Computed values

- LiYF4(101)/Pt3Sn(111) interface: r2SCAN+rVV10 interfacial distance 2.22 Å
- Zr(0001) on Sr-ended SrZrO3(101) (orthorhombic perovskite structure): r2SCAN+rVV10 interfacial distance 2.61 Å
- Ir(001) on ZrO2(210) (polar orthorhombic hafnia structure): r2SCAN+rVV10 interfacial distance 1.99 Å
- LiTaO3(10−10)/Rh(001) interface: r2SCAN+rVV10 interfacial distance 1.67 Å
- LaPO4(010)/Mo(110) interface: r2SCAN+rVV10 interfacial distance 1.85 Å
- V(110) on NaTaO3(001) (orthorhombic perovskite structure): r2SCAN+rVV10 interfacial distance 1.20 Å
- NaTaO3(001)/Ir(001) interface: r2SCAN+rVV10 interfacial distance 1.59 Å
- LiNbO3(11−20)/Mo(110) interface: r2SCAN+rVV10 interfacial distance 1.42 Å
- Y2SiO5(−111)/Pt(001) interface: r2SCAN+rVV10 interfacial distance 1.79 Å
- corundum-type Al2O3(01−12)/Ni(001) interface: r2SCAN+rVV10 interfacial distance 1.96 Å
- Rh(001) on Sr2TiO4(001) (K2NiF4 structure): r2SCAN+rVV10 interfacial distance 2.33 Å
- TiAl(101) on HfO2(100) (polar orthorhombic hafnia structure): r2SCAN+rVV10 interfacial distance 1.43 Å
- YAlO3(100)/TiAl(101) interface: r2SCAN+rVV10 interfacial distance 1.71 Å
- LiF(001)/Pt3Sn(111) interface: r2SCAN+rVV10 interfacial distance 2.79 Å
- La(111) on YOF(0001) (rhombohedral oxyfluoride structure): r2SCAN+rVV10 interfacial distance 2.50 Å
- LiYF4(112)/La(001) interface: r2SCAN+rVV10 interfacial distance 2.11 Å